Computed values

Within r2SCAN meta-GGA, the GaIrTeO6(211) surface in P4_2nm is found to have a surface energy per unit area of 1.20 J m⁻².
Mg5ZrTa2N8 in C2/m was studied in r2SCAN with the gap of HSE06, with independent particles, where its thin-film extinction coefficient (k) at λ = 193 nm equals 0.91 and its thin-film refractive index (n) at λ = 193 nm equals 2.24.